Formula; Space group; Case; Method; Remark; Isotropic ²⁷Al hyperfine coupling a [MHz]; Axial ²⁷Al hyperfine coupling b (A∥ = a + 2b) [MHz]
AlN; -; native Al interstitial (Alᵢ), charge +2, spin 1/2, about C3v symmetry, nucleus: Al with 3 N at 1.83 Å and 6 Al at 2.41 Å, part of the defect and with the most spin; PBEsol on HSE06 geometries; "this charge is never the stable one; the isotropic part lacks core polarization"; 949; 42.7
α-Al2O3; R-3c; Ge on Al's site next to a vacancy of O, charge -2, spin 1/2, about C1 symmetry, nucleus: Al with 5 O at 1.84 to 2.03 Å, 2.68 Å from the atom with the most spin; DD-PBE0 on HSE06 geometries; the isotropic part lacks core polarization; 66.4; 5.46